Mo2Ni3Si (P63/mmc) | DFT-r2SCAN | ΔEf: -0.34 eV atom⁻¹
YPt2Zn4 (P4_2/mnm) | DFT-r2SCAN | ΔEf: -0.72 eV atom⁻¹
Sc12Co6Al (Im-3) | DFT-r2SCAN | ΔEf: -0.19 eV atom⁻¹
CoRh2 (Cm) | DFT-r2SCAN | ΔEf: 0.02 eV atom⁻¹
Hf4GaN2 (P6_3/mmc) | DFT-r2SCAN | ΔEf: -1.29 eV atom⁻¹
TiPd6Cu (P4/mmm) | DFT-r2SCAN | ΔEf: -0.38 eV atom⁻¹
ordered CdTe0.5Se0.5 (P-4m2) | HSE06+D3 | ΔEf: -0.57 eV atom⁻¹
MgCrAs (Amm2) | DFT-r2SCAN | ΔEf: -0.40 eV atom⁻¹